Calculated properties

hybrid DFT (HSE06) predicts that an interstitial O2 molecule in a-GaZnO with Ga:Zn = 2:1 (site next to a void, relaxing at q = 0 to triplet O2 with no O–metal bonds, Fermi level at the CBM, referenced to gas-phase O2) (remark: a learned potential made the glass; not checked against measurements, and a related check on crystals missed; without dispersion; one site in one model) has a defect formation energy E^f[X^q] for q = 0 of 0.20 eV, a defect formation energy E^f[X^q] for q = -1 of -0.65 eV and a defect formation energy E^f[X^q] for q = -2 of -1.09 eV. RPBE ΔSCF on r2SCAN+rVV10 geometries gives a Hf atom (bonded to 4 O) of gaseous tetramethoxohafnium (Hf(OMe)4) (isolated molecule) (remark: its lab check passed, but lacked some of these elements; less sure for a transition metal in a compound) an EB(Hf 4f7/2) − EB(Hf 4f7/2 of Hf bonded to 4 Cl in gas-phase HfCl4) of -2.67 eV. DFT (PBEsol) gives an adsorbed copper cluster of 2 atoms on clean GaAs(110) (lowest total energy among the structures sampled, no cluster-surface reaction) (remark: the same calculation in r2SCAN+rVV10 missed its lab check; an atom lies within the surface; a cluster reacted with the surface in this method) an energy released per atom when isolated adatoms aggregate into the cluster (positive if exothermic) of 0.55 eV, an energy required to detach a single atom from the cluster onto the bare surface as an isolated adatom of 1.09 eV, a formation energy per metal atom (reference: bulk metal) of 1.03 eV and an Eb/n relative to isolated gas-phase atoms (positive = bound) of 3.05 eV. PBEsol ΔSCF on r2SCAN+rVV10 geometries gives a Si atom (in Cl5Si2; bonded to 2 Cl and Si, and to Si of the surface) of the adsorbed product of the step Si-H* + Si2Cl6 → Si-Si(SiCl3)Cl2* + HCl (SiCl3 = trichlorosilyl) on H-covered Si(100)-p(2×1) with all dimers doubly occupied (one H per dimer Si) (surface coverage 0.85 nm⁻²) (remark: not checked against measurements; the product may have lower forms) a Si 2p3/2 binding energy shift relative to Si bonded to 3 Cl and Si in gas-phase Si2Cl6 of -2.84 eV.